Computed values

Formula  Space group  Case  Functional  Remark  Result
YRh$_{2}$Sn intermetallic  I4/mmm, No. 139  (100) slab, 8.9 Å thick  DFT-PBEsol  -  mean density of states in a window of roughly ±0.2 eV centred on E$_{F}$ 0.394 states/eV per atom
Mn$_{3}$Fe$_{2}$Co$_{2}$ intermetallic  R-3m, No. 166  (0001) slab, 13.9 Å thick  DFT-r2SCAN  -  mean density of states in a window of roughly ±0.2 eV centred on E$_{F}$ 1.566 states/eV per atom
Pd$_{5}$Ni intermetallic  P4/mmm, No. 123  (110) slab, 5.8 Å thick  DFT-PBEsol  -  mean density of states in a window of roughly ±0.2 eV centred on E$_{F}$ 1.798 states/eV per atom; degree of spin polarisation around E$_{F}$ -40.76 %; maximum spin magnetic moment on a single atom 0.968 μ_B
W3Cr  Fm-3m  (110) surface, 8.7 Å film  DFT (LDA)  doubtful  mean density of states in a window of roughly ±0.2 eV centred on E$_{F}$ 0.937 states/eV per atom
vanadium germanide V$_{5}$Ge  Cmmm, No. 65  (100) slab, 6.2 Å thick  DFT-PBEsol  -  mean density of states in a window of roughly ±0.2 eV centred on E$_{F}$ 1.243 states/eV per atom
RuIr2Si2  P-3m1  -  DFT-r2SCAN  -  mean density of states in a window of roughly ±0.2 eV centred on E$_{F}$ 0.508 states/eV per atom
yttrium zirconium nitride YZr$_{2}$N$_{3}$  I4/mmm, No. 139  -  r2SCAN+D3(BJ)  -  mean density of states in a window of roughly ±0.2 eV centred on E$_{F}$ 0.257 states/eV per atom
Sc$_{2}$RuNi intermetallic  Fm-3m, No. 225  (110) slab, 6.7 Å thick  DFT-HSE06  -  mean density of states in a window of roughly ±0.2 eV centred on E$_{F}$ 0.420 states/eV per atom